Formula  Space group  System  Theory  Remark  Result
amorphous Ga-Zn oxide (Ga:Zn = 1:5)  -  Zn atom (bonded to 4 O; 3.88 Å from the defect) at an O vacancy (charge 0; the missing O was bonded to 1 Ga and 2 Zn; nearest metals Zn at 1.6 Å, Zn at 1.6 Å, Ga at 2.4 Å, Zn at 2.7 Å and Zn at 2.8 Å)  LAK on r²SCAN geometries  such values missed their lab check; a learned potential made the glass  ⁶⁷Zn quadrupole coupling constant (C_Q) -13.1 MHz
amorphous-phase Ga2O3  -  Ga atom (bonded to 4 O at 1.85 to 1.90 Å), melt-quench model no. 8, without defects  r²SCAN with semicore states  such values missed their lab check; a learned potential made the glass  C_Q(⁷¹Ga) -11.7 MHz
non-crystalline In–Ga–Zn oxide with [In]:[Ga]:[Zn] = 4:1:1  -  O atom (bonded to 4 In; 3.52 Å from the defect) at an O vacancy with one H 4.0 Å away (charge -1; as H on metal; the missing O was bonded to 4 In; the metals nearest to the vacant site are In at 1.7 Å, In at 1.9 Å, In at 2.0 Å, Zn at 3.7 Å and Ga at 3.8 Å)  LAK on r²SCAN geometries  such values missed their lab check; a learned potential made the glass; metals trap two of the electrons, and in HSE06 such forms are almost never as stable as charge +1  C_Q(¹⁷O) 2.33 MHz
clean MgO(100)  -  C atom (in a molecule with no bond to the surface; bonded to 3 H and Si; one of 6 alike) of intact adsorbed SiMe3(NHSiMe3), adsorption density 0.71 nm⁻²  PBEsol ΔSCF on r²SCAN+rVV10 geometries  not checked against measurements  core-level C 1s binding-energy shift (relative to C bonded to 3 H and Si in gaseous SiMe3(NHSiMe3)) -0.82 eV
ZrN (100) surface, bare before adsorption, with 2.4 × 10¹⁴ Cl atoms/cm² adsorbed  -  removal of one surface atom as ZrCl(g), in-plane supercell area: 0.84 nm2  r²SCAN+rVV10  not checked against measurements; an upper bound  minimum removal energy over the sites sampled, any ligands coming from the surface 8.48 eV
a free-standing (111) film of 6 cation layers cut from monoclinic (P21/c) Hf0.5Zr0.5O2  -  Hf and Zr in alternate planes, bare, doped with 2 Y for Hf and 1 O vacancy per 49 Å² cell, dopants in the middle layers  r²SCAN+rVV10  not checked against measurements  average change in bond vectors upon doping, cation layer 1 counted inward from the surface, mean over both sides 0.05 Å; average change in bond vectors upon doping, cation layer 2 counted inward from the surface, mean over both sides 0.10 Å; average change in bond vectors upon doping, cation layer 3 counted inward from the surface, mean over both sides 0.29 Å
h-BN  P63/mmc  O on N's site next to interstitial H, at the measured lattice, charge +1, spin 1/2, about Cs symmetry, nucleus: N with 3 B at 1.44 to 1.46 Å, 2.16 Å from the atom with the most spin, mean of 2 alike  HSE06 hybrid DFT  -  p-projected spin magnetization within the atom's PAW sphere 0.098 electrons
H interstitial in amorphous In-Sn-Zn-O (In:Sn:Zn = 3:1:2)  -  S6 (145-atom structural model)  DD-PBE0 + transition-state theory with r²SCAN prefactors  a learned potential made the glass; the activation energy is too high, to judge by measurements on In-Ga-Zn oxides  E_a of defect diffusion in charge state +1, 100–400 °C 1.13 eV; common logarithm of the pre-exponential diffusion constant D₀ in cm² s⁻¹, charge state +1, 100 to 400 °C -1.2
pristine (0001) facet of Ti  -  ordered monolayer of the phosphonic acid C12H27O3P (R-PO(OH)2 → RPO3H* + ½ H2, R = dodecyl), 3.85 × 10¹⁴ molecules/cm², 2 per cell  rev-vdW-DF2  this kind of calculation missed its lab check; r2SCAN+rVV10's magnetism here may be an artefact; such changes were mostly too negative; a packing that reacted further is lower, so the layer may not last; without spin, though the layer may be magnetic  work-function modification Δϕ due to the coating -2.06 eV
NH2/H-terminated AlN(10-10) (one NH2 on each surface Al, one H on each surface N)  -  band of the antisymmetric N-H stretch of NH2 bonded to Hf (2 modes per cell) at the reacting site before the step N-H* + N-Hf(NH2)3* → (N)2Hf(NH2)2* + NH3 (earlier: HfCl4 binds at N-H and loses Cl as HCl, then NH3 replaces the grafted group's Cl with NH2, releasing HCl (three times)), slab model with a cell area of 0.9 nm²  r²SCAN+rVV10  -  average bond length for the stretching mode 1.013 Å; Cartesian interatomic force constant along the bond 41.5 eV/Å²
transition structure for formation of GeH2(CH2CH3)2 and ZnH(C2H5) via gas-phase ligand exchange of GeH3CH2CH3 with Zn(C2H5)2  -  singlet PES  ωB97X-D3(BJ)  -  Ge-H distance (breaking bond) 1.89 Å; order of the breaking germanium-hydrogen bond from Mayer analysis 0.28; Zn-C distance (breaking bond) 2.13 Å; order of the breaking zinc-carbon bond from Mayer analysis 0.56; length of the forming Ge–C bond 2.42 Å; Ge–C Mayer bond order (forming bond) 0.43
bare Au(111)  -  ordered monolayer of the sulfonic acid C6H6O3S (R-SO3H → RSO3* + ½ H2, R = phenyl), 3.92 molecules per nm², 2 per cell  r²SCAN+rVV10 on rev-vdW-DF2 geometries  this kind of calculation missed its lab check; such changes were mostly too negative; without the herringbone reconstruction  work-function modification Δϕ due to the coating -1.42 eV
oxygen vacancy near the a-ZrO2/a-Al2O3 interface  -  5.2 Å from interface 1 in a-Al2O3, coordinated by 3 Al  r2SCAN meta-GGA  one site in one model; a nearby site is lower; a lower state of another sort isn't counted; a lower structure may be missing; the same calculation in HSE06 missed its lab check  (+2/0) charge transition level above the a-ZrO2 VBM 1.83 eV
adsorbed CH3NCCH → adsorbed CH2NCCH + adsorbed H on θ-CuAl2(101) with Al/Cu termination  -  -  rev-vdW-DF2  -  breaking C-H bond distance at the TS 1.68 Å; imaginary frequency of the transition state (magnitude, rigid slab) 960 cm^-1; net atomic Bader charges summed over the adsorbate in the transition state -2.18 e; ZPE correction to E_a,fwd -0.19 eV
amorphous Ta50Si20N30 with one Ta atom replaced by Ge  -  sample mean, one value per site  PBEsol on r²SCAN geometries  not checked against measurements; a learned potential made the glass; only 1 site gave a value; sites were chosen for an easy hop of the host's atom  activation energy of the vacancy hop relative to that of Ta itself (difference in barriers minus vacancy binding) -2.01 eV
reaction Ni(tmeda)* → Ni(CH3N(CH2)CH2CH2N(CH3)CH3)* + H* on Al-terminated Ni2Al3(10-11)  -  tmeda: tetramethylethylenediamine  harmonic transition-state theory on optB88-vdW//rev-vdW-DF2  the same calculation in rev-vdW-DF2 missed its lab check on barriers  log10 k_fwd (s⁻¹) at 200 °C -0.7; log10 k_fwd (s⁻¹) at 300 °C 1.6; log10 k_fwd (s⁻¹) at 400 °C 3.3; log10 of the reverse reaction rate per site in s⁻¹ at unit coverages and 300 °C -2.5
a single V adatom on monolayer 1T-ZrS2  -  -  transition-state theory on HSE06//r²SCAN+rVV10 with r²SCAN+rVV10's prefactor  the same calculation in r2SCAN+rVV10 missed its lab check on barriers; the program warned about an electronic state; may depend on the cell and k-mesh; assumes that the spin changes freely along the path  rate constant k_hop(25 °C) per path, easiest direction 7.5 s⁻¹; rate constant k_hop(100 °C) per path, easiest direction 1800 s⁻¹; rate constant k_hop(250 °C) per path, easiest direction 960000 s⁻¹; rate constant k_hop(400 °C) per path, easiest direction 3.1e+07 s⁻¹
overlayer of Al2O3 on (001)-oriented GaAs terminated by gallium atoms  -  Ga atom (bonded to 1 O at 1.86 Å, 1 Cl at 2.22 Å and 2 As at 2.41 to 2.42 Å; bonded to the added Cl; 0.8 Å into the GaAs from the interface) at a Ga dangling bond (backed by two As and one O) with added Cl (charge 0; 0.2 Å into the GaAs from the interface) in a stack  PBEsol ΔSCF on HSE06 geometries  atoms' shifts narrowly missed their lab check; one small model of the interface  defect-induced shift in the Ga 2p binding energy of the same atom 0.40 eV; Ga 2p initial-state shift referenced to the same atom without the defect 0.35 eV; screening part of the defect-induced Ga 2p core-level shift (same atom, with vs. without the defect) 0.05 eV
tetragonal MoSi2  #139  migration of the fluorine interstitial  RPBE on rescaled r²SCAN geometries  not checked against measurements  migration energy E_m within the (001) plane excluding ZPE 0.41 eV; ZPE-corrected (001) in-plane migration barrier (ZPE from r2SCAN) 0.39 eV
gaseous Ir(CO)(PH3)  -  name: carbonyl(phosphine)iridium  G0W0@ωB97X-D3(BJ)//ωB97X-D3(BJ)  not checked against measurements  binding energy of occupied level 13 counted down from the HOMO, degenerate levels counted once 22.0 eV; binding energy of occupied level 14 counted down from the HOMO, degenerate levels counted once 34.3 eV
amorphous In-Ga mixed oxide with a molar In-to-Ga ratio of 1:5  -  O atom (bonded to 1 In and 2 Ga; 3.33 Å from the defect) at an O vacancy (charge +2; the missing O was bonded to 1 In and 2 Ga; nearest metals In at 1.9 Å, Ga at 2.0 Å, Ga at 2.6 Å, Ga at 2.7 Å and In at 3.3 Å)  HSE06 on r²SCAN geometries  such values missed their lab check; a learned potential made the glass; includes a lasting rearrangement of the glass  C_Q(¹⁷O) 6.15 MHz
a single Al adatom on monolayer MoSe2  -  -  r²SCAN+rVV10  -  shortest adatom–Se bond length at the global-minimum site 2.60 Å; height above the topmost atom of the clean surface at the most stable adsorption site 1.80 Å; Bader charge at the most stable site 0.93 e; magnitude of the Hirshfeld atomic spin population N↑ − N↓ of the adatom at the minimum-energy site 0.02 μB
TMIn on the bare GaP(110) surface  -  intact molecule, surface coverage 0.80 nm^-2  ωB97M-V//r²SCAN+rVV10  the same calculation in r2SCAN+rVV10 missed its lab check; partly dissociated, with a bond stretched by over 18%; at best metastable, as a reacted form is lower in r2SCAN+rVV10  adsorption energy (negative if bound) -1.55 eV
glassy SiO_x at x = 1.75 (Si40O70 structural model)  -  reaction Si-Si + HBr → Si-Br + H-Si of one molecule with one Si-Si bond, one 2.3 Å Si–Si bond chosen for a low-energy product, attacked Si bonded to 3 O and 1 Si, leaving Si bonded to 3 O and 1 Si at 110°, 110° and 111° to the bond  PBE0-D3(BJ) on r²SCAN+rVV10 geometries  the same calculation in r2SCAN+rVV10 missed its lab check on reaction energies; the glass is a bond-switching model  overall reaction energy from the free gas molecule and guest-free glass to the product (negative if downhill) -0.71 eV